## Rb₄BaU₃O₁₂ [Im-3m, no. 229]
r2SCAN shifted to the HSE06 gap results
refractive index at long wavelengths: 1.95
electronic permittivity: 3.82
refractive index at 589 nm: 2.01
Abbe number: 23
onset of direct absorption at 1 per μm: 4.07 eV
calculated onset above band gap: 0.23 eV

## Rb₃LiPu₂Se₆ [C2/m, no. 12]
r2SCAN+rVV10 shifted to the HSE06 gap results
refractive index at long wavelengths: 2.59
electronic permittivity: 6.68
refractive index at 589 nm: 2.56
birefringence at long wavelengths: 0.566
birefringence at 589 nm: 0.374
onset of direct absorption at 1 per μm: 1.40 eV

## BaMgO₂ [P4/nmm, no. 129]
r2SCAN shifted to the HSE06 gap results
refractive index at long wavelengths: 1.87
electronic permittivity: 3.48
refractive index at 589 nm: 1.90
birefringence at long wavelengths: 0.047
birefringence at 589 nm: 0.051
Abbe number: 39

## CsTlPbS₂ [C2/m, no. 12]
r2SCAN+rVV10 shifted to the HSE06 gap results
refractive index at long wavelengths: 2.55
electronic permittivity: 6.53
refractive index at 589 nm: 2.91
birefringence at long wavelengths: 0.269
birefringence at 589 nm: 0.576
onset of direct absorption at 1 per μm: 2.46 eV

## C₂₀H₈F₁₂N₂O₈Ru₂ [P-1, no. 2]
r2SCAN+rVV10 shifted to the HSE06 gap results
refractive index at long wavelengths: 1.83
electronic permittivity: 3.36
refractive index at 589 nm: 2.02
birefringence at long wavelengths: 0.462
birefringence at 589 nm: 0.806
onset of direct absorption at 1 per μm: 2.34 eV

## Rb2Te2 [Pbam]
r2SCAN+rVV10 shifted to the HSE06 gap results
refractive index at long wavelengths: 2.38
electronic permittivity: 5.66
refractive index at 589 nm: 3.03
birefringence at long wavelengths: 0.659
birefringence at 589 nm: 1.577
onset of direct absorption at 1 per μm: 2.23 eV

## K4ZrS4 [P-1]
r2SCAN+rVV10 shifted to the HSE06 gap results
refractive index at long wavelengths: 1.89
electronic permittivity: 3.57
refractive index at 589 nm: 1.96
birefringence at long wavelengths: 0.036
birefringence at 589 nm: 0.043
Abbe number: 16

## BaLuFe₄O₇ [P2₁, no. 4]
r2SCAN+U shifted to the HSE06 gap results
refractive index at long wavelengths: 2.09
electronic permittivity: 4.36
refractive index at 589 nm: 2.27
birefringence at long wavelengths: 0.046
birefringence at 589 nm: 0.153
onset of direct absorption at 1 per μm: 2.33 eV